{"compound": "RuO3* on Ru(10-15)", "method": "r2SCAN+rVV10//rev-vdW-DF2", "remark": "the same calculation in rev-vdW-DF2 missed its lab check", "adsorption energy (negative if bound) [eV]": -7.02, "formation energy (against Ru(s), H2O(g) and H2(g)) [eV]": -0.31}
{"compound": "aluminum nitride (AlN)", "system": "Si on the Al site neighboring Ge on the Al site, most stable geometry for each charge state", "method": "HSE06", "remark": "not checked against measurements", "relaxation volume (charge -2, Fermi level at the valence band top) [Å³]": 11.6, "relaxation volume (charge -2, Fermi level at the conduction band bottom) [Å³]": -2.4, "slope of the formation energy with tensile biaxial strain in the (001) plane (charge -2, Fermi level at the valence band top) [meV/%]": -279, "slope of the formation energy with tensile strain under uniaxial stress along [100] (charge -2, Fermi level at the valence band top, minimum over orientations) [meV/%]": -110, "slope of the formation energy with tensile strain under uniaxial stress along [100] (charge -2, Fermi level at the valence band top, maximum over orientations) [meV/%]": -76}
{"compound": "OH-terminated amorphous HfO2 (6.7 OH nm⁻²)", "system": "reaction O-H* + Hf(OtBu)4 → O-Hf(OtBu)3* + tBuOH (Hf(OtBu)4 = tetrakis(tert-butoxo)hafnium) at a full inhibitor layer of butylphosphonic acid (bound by BuPO3H2 + OH* → PC4H10O3* + H2O; 3.3 per nm²), less one molecule per cell,, A = 1.19 nm² per cell", "method": "HSE06-D3(BJ)//r2SCAN+rVV10", "remark": "not checked against measurements; a surface atom is drawn up, over an unknown barrier; one patch of a glass that a learned potential made; the separated products may be too high", "reaction energy (from the separated reactants to the separated products) [eV]": 0.15}
{"compound": "amorphous Al3O3N", "system": "one H2 molecule, at one cell's lowest site, centred 2.11 Å from the nearest atom of the undisturbed glass, closest contact H to Al 2.10 Å", "method": "r2SCAN on r2SCAN+rVV10 geometries", "remark": "not checked against measurements; a learned potential made the glass; for the intact gas, which may also react with the glass", "solution energy (from the free gas, negative if bound) [eV]": 0.45}
{"compound": "zinc-blende SiGe", "space_group": "F-43m", "system": "Ta on Si's site, an ordered alloy, net spin 0 μB at charge +1 and 1 μB at charge 0, in a metastable form at charge +1", "method": "DD-r2SCAN", "transition level above valence band (+1/0) [eV]": 0.09, "transition level below conduction band (+1/0) [eV]": 1.01}
{"compound": "InGaZnO4", "space_group": "P2/m", "system": "N on O's site, with its cations ordered, on the O site with 2 Ga + 2 Zn neighbours at a mean 1.99 Å, net spin 2 μB at charge +3 and 1 μB at charge +2", "method": "DD-r2SCAN", "remark": "one charge is never the lowest (negative U); the spin is unsure; an unsure charge correction; such values missed their lab check", "vertical emission energy if radiative (electron capture at charge +3) [eV]": 0.71, "vertical photoionization energy (electron release from charge +2) [eV]": 3.89, "vertical emission energy if radiative (hole capture at charge +2) [eV]": 0.20, "vertical photoionization energy (hole release from charge +3) [eV]": 3.37}
{"compound": "Y:Hf0.5Zr0.5O2, tetragonal P42/nmc, 6.25% cation-site substitution with 1.56% compensating and 1.56% additional uncompensated O-site vacancies", "system": "fully relaxed, single Hf15Zr15Y2O62 SQS", "method": "r2SCAN", "remark": "the same calculation in r2SCAN+rVV10 missed its lab check; the tetragonal cell is distorted, and is tetragonal only on average; functionals disagree widely", "mean static permittivity (at fixed strain)": 31.2, "lowest principal static permittivity (at fixed strain)": 23.1, "middle principal static permittivity (at fixed strain)": 33.2, "highest principal static permittivity (at fixed strain)": 37.3}
{"compound": "SiH3SiH adsorbed on Si-terminated IrSi(011) (axes b < a < c)", "method": "rev-vdW-DF2", "remark": "this method missed its lab check; some starts fell apart, so it may be short-lived", "formation energy (against SiH4(g) and H2(g)) [eV]": -1.48}
{"compound": "3C-SiC", "space_group": "F-43m", "system": "interstitial N, 3C polytype, charge +2, C2v symmetry, local vibrational mode: the only one, mainly a stretch of C-N", "method": "HSE06 at r2SCAN's lattice", "harmonic wavenumber [cm-1]": 1606}
{"compound": "Ga1 Li2 Pd1", "space_group": "No. 216", "method": "RPBE", "remark": "not checked against measurements", "Fermi surface area summed over both spins [Å⁻²]": 35.3, "mean Fermi velocity [×10⁵ m/s]": 8.97, "density of states at the Fermi level [states/(eV atom)]": 0.379}
{"compound": "a-InGaZnO (In:Ga:Zn = 10:1:1)", "system": "O atom (of a hydroxyl; neighbours Zn at 2.12 Å (which has 4 O), In at 2.19 Å (5 O), In at 2.20 Å (6 O); H at 0.982 Å; 0.98 Å from the defect) at interstitial H (charge +1; as a hydroxyl; nearest metals In at 2.5 Å, In at 2.6 Å, Zn at 2.8 Å, In at 3.1 Å and Ga at 3.3 Å)", "method": "r2SCAN with a full core hole", "remark": "such values missed their lab check; a learned potential made the glass", "shift of the onset of the O K-edge absorption (relative to the same atom without the defect) [eV]": 2.41, "shift of the centroid of the O K-edge absorption (relative to the same atom without the defect) [eV]": 0.87}
{"compound": "SiHBr3(a) → SiBr3(a) + H(a) on the Si-terminated (10-12) face of NbSi2", "method": "r2SCAN+rVV10//rev-vdW-DF2", "remark": "the same calculation in rev-vdW-DF2 missed its lab check; no saddle was found on the path; the top lies below the separated reactants or products", "energy of the proposed path's top above the adsorbed reactant [eV]": -0.03, "energy of the proposed path's top relative to the gas-phase reactant [eV]": -0.49}
{"compound": "the reaction CH3C(C)O* → CH3CC* + O* on Cu(111)", "method": "r2SCAN+rVV10//rev-vdW-DF2", "remark": "not checked against measurements", "reaction energy (each species adsorbed separately) [eV]": 0.09}
{"compound": "otherwise hydrogen-covered silicon (110) face", "system": "band of the rock of SiH3 bonded to Si (2 modes per cell) at the reacting site before the step SiH3* → SiH* + H2(g) (at two bonded surface atoms (Si-SiH3 and Si-H)), in-plane cell area of 1.3 nm²", "method": "PBEsol", "remark": "not checked against measurements; rough, from few k-points", "infrared intensity (per cell, summed over both in-plane directions) [km/mol]": 2.9}
{"compound": "free-standing ZrO2 slab (parent phase: polar orthorhombic Pca21, orientation: (111), cation layers: 5)", "system": "polarized along c, with NH2⁻ and H⁺ bound to the positive and negative surfaces respectively, each at a coverage of 1 per 46 Å²", "method": "one-shot HSE06 on r2SCAN+rVV10 orbitals and geometries", "remark": "not checked against measurements", "surface energy (mean of both faces, relative to the crystal and free NH3 at 0 K) [J/m2]": 0.99, "energy relative to the bulk monoclinic (P21/c) phase and free NH3 at 0 K [meV per cation]": 346.1, "energy of the crystal that it was cut from relative to the bulk monoclinic (P21/c) phase [meV per cation]": 62.4, "energy change from the bare film (per pair of charges put on the faces, taking up NH3, negative if favorable) [eV]": -1.440}
{"compound": "sublimation 1/2 Cu2(C5H10NSe2)4(s) → CuC10H20N2Se4(g) (C5H10NSe2 has SMILES CCN(CC)C(=[Se])[Se-])", "system": "molecular crystal, space group P21/c, Z = 2 in the primitive cell", "method": "rev-vdW-DF2", "remark": "this method missed its lab check on differences between like compounds; this functional's sublimation energies depend on the pseudopotentials", "static sublimation energy (no vibrations) [kJ/mol]": 175.6, "sublimation enthalpy at 298 K (estimated as the static energy minus 2RT) [kJ/mol]": 170.7}
{"compound": "gas-phase conversion of ZrF4 to ZrF3I via protonolysis by HI with release of HF", "method": "PW6B95-D3(BJ)//ωB97X-D3(BJ)", "remark": "the same calculation in ωB97M-V missed its lab check on activation energies; the saddle lies below the separated products", "activation enthalpy at 298 K (from separated reactants, singlet path) [kJ/mol]": 31.7}
{"compound": "Al1 Y1", "space_group": "No. 63", "system": "randomly distributed substitutional Y on Al sites, Al-site fraction 12%, overall site fraction 6.2/100", "method": "PBEsol", "remark": "even the perfect host changes shape in PBEsol, so it may not keep this structure; a cell changed shape, which a film might not allow", "density [g/cm³]": 4.19, "volume change from the perfect crystal with as many sites (uncertain by 0.5 points or more) [%]": -0.7}
{"compound": "the reaction CH3CH2OH* → CH2CH2OH* + H* on Mo(110) precovered with 5.3 Br per nm²", "system": "1.12 nm² cell", "method": "RPBE//rev-vdW-DF2", "remark": "any barrier to entering the layer is left out", "energy of the transition state relative to the gas-phase reactant [eV]": 1.49}
{"compound": "osmium (Os)", "space_group": "No. 194", "system": "isolated 0.86 nm thick (0001) slab, 4 ML, T = 300 K, I ∥ [1-100]", "method": "RPBE on rescaled r2SCAN geometries", "remark": "not checked against measurements", "ballistic conductance per width (Fermi level shifted by -0.2 eV) [G₀/nm]": 17.5, "ballistic conductance per width (Fermi level shifted by -0.1 eV) [G₀/nm]": 16.2, "ballistic conductance per width (Fermi level shifted by +0.1 eV) [G₀/nm]": 16.4, "ballistic conductance per width (Fermi level shifted by +0.2 eV) [G₀/nm]": 17.9}
{"compound": "gas-phase reaction Rh(MeCp)(cod) → Rh(cod) + MeCp", "system": "cod: 1,5-cyclooctadiene", "method": "ωB97M-V//PBE0-D3(BJ)", "remark": "not checked against measurements; unsure, as CCSD(T) disagrees", "bond dissociation enthalpy at 298 K [kJ/mol]": 382.1, "Gibbs energy of reaction at 298 K and 1 bar [kJ/mol]": 318, "Gibbs energy of reaction at 500 K and 1 bar [kJ/mol]": 273, "Gibbs energy of reaction at 700 K and 1 bar [kJ/mol]": 228}
{"compound": "OH-terminated amorphous SiO2 (4.1 OH nm⁻²)", "system": "tris(cyclopentadienyl)lanthanum adsorbed, A = 1.45 nm² per cell", "method": "transition-state theory on rev-vdW-DF2//r2SCAN+rVV10", "remark": "not checked against measurements; one patch of a glass that a learned potential made; the slab has a lower form", "Arrhenius activation energy of molecular desorption (250 °C) [eV]": 1.28, "log10 of the rate constant of molecular desorption in s⁻¹ (150 °C)": 2.6, "log10 of the rate constant of molecular desorption in s⁻¹ (250 °C)": 5.6, "log10 of the rate constant of molecular desorption in s⁻¹ (350 °C)": 7.6, "log10 of the rate constant of molecular desorption in s⁻¹ (450 °C)": 9.0}
{"compound": "single Ir atom inserted into an amorphous SiN:H network with 20 at.% H", "system": "charge q = -1, E_F − E_VBM = E_g/2, mean of the per-cell minimum-energy sites", "method": "r2SCAN+rVV10 on r2SCAN geometries", "remark": "not checked against measurements; the glass is a bond-switching model", "solution energy (against bulk Ir) [eV]": 1.08, "solution energy (against a free Ir atom) [eV]": -6.50}
{"compound": "the gas-phase dissociative ionization e⁻ + tBuNHNH2 → (CH3)2CNHNH2⁺ + CH3 + 2 e⁻", "system": "parent molecule: tert-butylhydrazine", "method": "ωB97M-V//ωB97X-D3(BJ)", "thermochemical threshold energy at 0 K [eV]": 8.49}